When hexagonal Ti3BeB5 (titanium beryllium boride) [P-62m] is calculated with DFT (r2SCAN), the ρ_calc is 4.30 g/cm3, the cohesive energy Ec is 6.38 eV per atom and the total density of states (TDOS) at EF is 0.203 per eV per atom.

When tetragonal Ba2HgPdO4 (barium mercury palladium oxide) [P4/mmm] is calculated with r2SCAN+rVV10, the ρ_calc is 7.02 g/cm3, the cohesive energy Ec is 4.39 eV per atom and the total density of states (TDOS) at EF is 0.258 per eV per atom.

When triclinic La2W2O9 is calculated with DFT (r2SCAN), the ρ_calc is 7.47 g/cm3, the energy relative to competing phases is -24 meV/atom and the cohesive energy Ec is 6.83 eV per atom.

We ran revTPSS on Mg4RhCu [P4/nbm] and found that its ρ_calc is 4.07 g/cm3 and its total density of states (TDOS) at EF is 0.31 per eV per atom.

We ran DFT (r2SCAN) on rhombohedral Sc2Mo3Ni intermetallic [R-3m] and found that its ρ_calc is 7.12 g/cm3, its cohesive energy Ec is 5.01 eV per atom and its total density of states (TDOS) at EF is 0.774 per eV per atom.

We ran DFT (r2SCAN) on hexagonal YIn2Ga3O9 (yttrium indium gallium oxide) [P63cm] and found that its ρ_calc is 6.35 g/cm3, its energy relative to competing phases is 38 meV/atom and its cohesive energy Ec is 5.16 eV per atom.

When monoclinic As1 Bi1 Cs2 O6 Sr2 [P21] is calculated with DFT (r2SCAN), the ρ_calc is 4.88 g/cm3, the energy relative to competing phases is 100 meV/atom and the cohesive energy Ec is 4.29 eV per atom.

When trigonal C4 Hg1 Si4 [P3m1] is calculated with DFT (r2SCAN), the ρ_calc is 5.61 g/cm3 and the cohesive energy Ec is 5.63 eV per atom.